Computed values

BEEF-vdW on rev-vdW-DF2 geometries predicts that an ordered monolayer of the carboxylic acid C11H5F17O2 (R-COOH → RCOO* + ½ H2, R = 1H,1H,2H,2H-perfluorodecyl) on clean nickel (111) surface (surface density 3.21 molecules per nm², 1 in each cell) (remark: not checked against measurements) has a ΔE_rxn per molecule (vs uncoated surface + gas, negative if favourable) of -1.45 eV and a work function Φ of the uncoated substrate of 5.28 eV.
r²SCAN+rVV10 predicts that the band of the Hf-Cl stretch of Cl bonded to Hf (mixed with the motion of the slab's own bonds; 2 modes per cell) at the reacting site before the step HfCl3* → HfCl2* + Cl* (earlier: HfCl4 dissociates at its bond to Cl) on bare (0001) surface of α-Al2O3 (1.4 nm² surface cell) (remark: such values missed their lab check in r2SCAN+rVV10; other bonds also changed, which the equation doesn't show; less sure, as it couples to atoms that were held) has a minimum harmonic wavenumber among the band's modes of 379 cm^-1, a harmonic vibrational frequency of the band's highest mode of 392 cm^-1, a harmonic vibrational wavenumber for light polarised along the surface normal of 389 cm^-1 and an IR frequency in the harmonic approximation, with the E-field along the surface of 382 cm^-1.
DFT (PBEsol) predicts that the band of the umbrella of CH3 bonded to N (mixed with the antisymmetric deformation of CH3 bonded to N; 8 modes per cell) at the reacting site after the step Ti(NMe2)4 → Ti(NMe2)3* + NMe2* on Ru(0001), with a quarter layer of O in hcp hollows (2×2) (1.0 nm² surface cell) (remark: such values missed their lab check in r2SCAN+rVV10; the product may have lower forms) has an intensity-weighted harmonic frequency ΣI_iω_i/ΣI_i of 1352 cm^-1.
HSE06 hybrid DFT predicts that Mn on In's site in zinc-blende InP in F-43m (in its lowest form at each charge) has a relaxation volume in charge state 0 of -7.0 Å^3, a minimum dE_f/dε over defect orientations for biaxial tensile strain in the (001) plane, charge state 0 of 19 meV/%, a biaxial strain coefficient of the defect formation energy ((001) plane, tensile positive), highest value over all orientations, charge state 0 of 48 meV/%, a strain derivative of the defect formation energy for uniaxial stress along [110] (tensile strain positive), charge state 0, minimum over defect orientations of -2 meV/% and a rate of change of the formation energy with uniaxial-stress tensile strain along [110], q = 0, highest value over orientations of 49 meV/%.
LAK ΔSCF on r²SCAN geometries predicts that an O atom (neighbours In at 2.11 Å (which has 6 O), In at 2.14 Å (5 O), In at 2.15 Å (6 O), In at 2.25 Å (6 O)) in amorphous In2O3 (a-In2O3) (defect-free quenched configuration #6) (remark: not checked against measurements; a learned potential made the glass) has an O 1s XPS binding energy shift vs. the mean over O atoms in the defect-free film of 0.44 eV.
r²SCAN+rVV10 predicts that CoCp2 adsorbed on Ge(100)-(2×1), with one OH and one H on each dimer, and every OH on the same side of the row (molecularly adsorbed at 0.78 per nm²) (remark: the gap nearly closes, so it's sensitive to the cell and method) has a deformation energy of the surface of 0.05 eV, an adsorbate strain energy (distortion/interaction analysis) of 0.02 eV, an adsorbate-slab interaction energy, excluding deformation energies of -0.73 eV and an E_ads,nl (nonlocal dispersion part of the adsorption energy) of -0.40 eV.
optB88-vdW//rev-vdW-DF2 gives the dissociation of adsorbed MoOF4 into adsorbed MoF4 and O on CO-precovered Mo(110) (10.7 CO per nm²) (supercell area of 1.12 nm²) (remark: the same calculation in rev-vdW-DF2 missed its lab check on clean surfaces' barriers; the barrier may be far too high, as the path may not begin at the reactant's lowest pose; the saddle has no imaginary mode on a rigid slab; it binds differently on the clean surface) a ΔE_TS relative to the clean surface (gas-phase reference for both) of 3.21 eV.
HISS + one-dimensional multiphonon theory with HSE06 coupling predicts that a P–vacancy defect pair (PN–VN) in α-GaN (spin state with total moment 1 μB for defect charge +2 and 0 μB for defect charge +1) (remark: one charge is never the lowest (negative U); such values missed their lab check badly, and real capture can be far faster) has a direct NMP hole capture cross section, 300 K, charge state +1 of 7.4e-17 cm².
r²SCAN+rVV10//rev-vdW-DF2 predicts that the reaction Rh(hfac)(CO)2* + O* → Rh(CO)2* + CF3C(O)2CHC(CF3)O* on Rh(100) (hfac: hexafluoroacetylacetonate) (remark: the same calculation in rev-vdW-DF2 missed its lab check; only an estimate, as no saddle converged) has an E_act vs. separately adsorbed reactants of 1.37 eV.
PBEsol on HSE06 geometries gives a Si–Si defect pair (SiHf–SiHf) in hafnon (HfSiO4) (+3 charge state, S = 3/2, symmetry close to C1) a total net spin on hafnium atoms of -0.03 electrons, a total net spin on oxygen atoms of 3.06 electrons and a total net spin on silicon atoms of -0.02 electrons.
BEEF-vdW on rev-vdW-DF2 geometries predicts that an ordered monolayer of the phosphonic acid C6H2F5O3P (R-PO(OH)2 → RPO3H* + ½ H2, R = pentafluorophenyl) on clean TiN(100) surface (surface density 2.8 molecules per nm², 1 in each cell) (remark: not checked against measurements) has a ΔE_rxn per molecule (vs uncoated surface + gas, negative if favourable) of -2.92 eV and a work function Φ of the uncoated substrate of 3.15 eV.
harmonic transition-state theory on rev-vdW-DF2 predicts that the reaction CH2CN* → CHCN* + H* on Al/Cu-terminated η2-CuAl(001) (axes b < c < a) (remark: this method missed its lab check on barriers) has a log10 k_fwd (s⁻¹) at 200 °C of 1.9, a log10 k_fwd (s⁻¹) at 300 °C of 3.9, a log10 k_fwd (s⁻¹) at 400 °C of 5.2 and a base-10 logarithm of the per-site reverse rate constant in s⁻¹ at 300 °C and unit coverages of 5.7.
r²SCAN with semicore states predicts that a Ga atom (bonded to 4 O at 1.83 to 1.90 Å) in amorphous In-Ga-Zn oxide (In:Ga:Zn = 1:1:4) (defect-free, quenched sample 6) (remark: such values missed their lab check; a learned potential made the glass) has a NQCC C_Q for Ga-71 of 12.3 MHz.
HSE06 hybrid DFT gives S on Si's site next to Te on Si's site in diamond cubic Si in Fd-3m (charge +1, spin 1/2, about Cs symmetry, nucleus: Si with 1 S at 2.29 Å and 3 Si at 2.33 to 2.36 Å, 3.97 Å from the atom with the most spin) (remark: probably depends on the cell's size; sensitive to the k-mesh; the isotropic part lacks core polarization) an A_iso(²⁹Si) of -19.6 MHz and an axial spin-dipolar term b of the ²⁹Si A-tensor (A∥ = a_iso + 2b) of -7.37 MHz.
DFT (PBEsol) gives an uncharged 180° domain wall in a CuInP2S6-type monolayer of CuInP2Se6 (at +2% biaxial strain, started between two rows of mobile ions, two walls per 4 cells) (remark: not checked against measurements; the wall may be at a saddle, and functionals differ widely) a DW energy E_DW (negative if the striped state is preferred) of -4.81 meV/Å, a domain-wall width from the steepest row-to-row gradient of 5.7 Å and a ratio of the peak polar displacement between domain walls to that of the monodomain layer of 1.02.
r2SCAN meta-GGA gives an In atom (bonded to 5 O; 3.48 Å from the defect) at an O vacancy holding one H (charge +1; as H on metal; the missing O was bonded to 1 In and 2 Ga; nearest metals Ga at 1.9 Å, Ga at 2.2 Å, In at 2.8 Å, In at 3.4 Å and In at 3.5 Å) in non-crystalline In–Ga–Zn oxide with [In]:[Ga]:[Zn] = 3:1:1 (remark: not checked against measurements; a learned potential made the glass; without the cell's charged background, about 0.2 eV higher per unit of positive charge; with the core hole its sign may differ) an In 1s XPS binding energy shift (initial-state approximation) referenced to the mean of all In sites in the defect-free film of -0.29 eV and an initial-state chemical shift of the In 1s XPS binding energy from the same atom's defect-free value of 0.02 eV.
r2SCAN meta-GGA predicts that HfO2 + 6.25 at.% Sn (cation basis), orthorhombic Pbca, antipolar (Hf30Sn2O64 SQS supercell, one configuration, matched to the polar phase's (111) plane at +2% biaxial strain, own lowest-energy orientation) (remark: not checked against measurements) has an energy relative to the polar orthorhombic Pca2_1 film of 6.4 meV per formula unit.
r2SCAN meta-GGA gives an O atom (bonded to 1 In and 2 Ga; 3.20 Å from the defect) at an O vacancy (charge 0; the missing O was bonded to 1 Ga and 3 Zn; nearest metals Ga at 1.6 Å, Zn at 1.7 Å, Zn at 1.8 Å, Zn at 2.7 Å and Zn at 3.0 Å) in amorphous In-Ga-Zn oxide (In:Ga:Zn = 1:3:6) (remark: such values missed their lab check; a learned potential made the glass) a ¹⁷O C_Q of 4.98 MHz and an asymmetry parameter η of the electric field gradient tensor of 0.28.
G0W0@ωB97X-D3(BJ)//ωB97X-D3(BJ) gives gaseous CoI(CO)3 (name: tricarbonyliodocobalt) (remark: not checked against measurements; a ground state's spin is unsure) a vertical ionization energy from occupied level 7 (counted from the HOMO, degenerate levels as one) of 10.4 eV, a vertical ionization energy from occupied level 8 (counted from the HOMO, degenerate levels as one) of 11.0 eV, a vertical ionization energy from occupied level 9 (counted from the HOMO, degenerate levels as one) of 11.2 eV, a vertical ionization energy from occupied level 10 (counted from the HOMO, degenerate levels as one) of 15.6 eV, a vertical ionization energy from occupied level 11 (counted from the HOMO, degenerate levels as one) of 15.9 eV and a vertical ionization energy from occupied level 12 (counted from the HOMO, degenerate levels as one) of 17.1 eV.
optB88-vdW//rev-vdW-DF2 predicts that the reaction Si3H8* → SiH3SiH2* + SiH3* on Si-terminated CoSi2(111) precovered with 2.7 Me-amd per nm² (1.49 nm² cell, Me-amd: N,N'-dimethylacetamidinate) (remark: the same calculation in rev-vdW-DF2 missed its lab check on clean surfaces' barriers; the layer has a lower arrangement that the search missed; the barrier may be too high, as the path starts above the reactants' lowest state; the layer rearranges into a higher form than its reference, and a lower one may exist) has an activation barrier relative to the adsorbed reactant of 1.26 eV and an E_TS relative to the gas-phase reactant of 0.57 eV.
HSE06 on r²SCAN geometries predicts that a Ga atom (bonded to 4 O; 3.29 Å from the defect) at interstitial H (charge -1; as H on metal; nearest metals Ga at 1.7 Å, In at 1.9 Å, Zn at 2.8 Å, Zn at 2.9 Å and Zn at 3.2 Å) in amorphous In-Ga-Zn oxide (In:Ga:Zn = 1:1:2) (remark: such values missed their lab check; a learned potential made the glass; usually not the lowest form at this charge; the sign means little, as η is near 1) has a NQCC C_Q for Ga-71 of 15.9 MHz.
PBE0-D3(BJ)//ωB97X-D3(BJ) gives the homogeneous gas-phase silylation step SiH2I2 + SiHCl3 → SiH2ISiCl3 + HI (remark: not checked against measurements) an activation enthalpy ΔH‡ at 298 K for the singlet pathway from isolated reactants of 203.6 kJ/mol.
ωB97M-V/SMD//B3LYP-D4 with no outer waters gives the ligand exchange reaction [Ir(H2O)6]³⁺ + C6H4N3⁻ → [Ir(C6H5N3)(OH)(H2O)4]²⁺ + H2O in water (ligand, in any protonation state: benzotriazole) (remark: this method missed its lab check; the method's mean absolute error on like measurements is 9.3 log units) a common logarithm of the equilibrium binding constant at 25 °C of 23.9 and a standard molar Gibbs energy of reaction at 25 °C of -136.6 kJ/mol.
LAK ΔSCF on r²SCAN geometries predicts that an O atom (neighbours Ga at 1.92 Å (which has 5 O), In at 2.13 Å (6 O), In at 2.14 Å (6 O), In at 2.38 Å (6 O)) in amorphous indium gallium oxide with an atomic In:Ga ratio of 1:2 (defect-free quenched configuration #3) (remark: not checked against measurements; a learned potential made the glass) has an O 1s XPS binding energy shift vs. the mean over O atoms in the defect-free film of -0.50 eV.